First-principles data

Q: What does mBEEF give for the (100) surface plane of tantalum molybdenum oxide (TaMoO4) [I4_1md] (3.4 Å thin film)?
A: The vacuum work function is 5.6 eV.

Q: What does r2SCAN+SOC give for the (010) surface plane of Sr-La-Ga compound SrLaGa2 [P2_1/m] (8.7 Å thin film)?
A: The vacuum work function is 2.8 eV.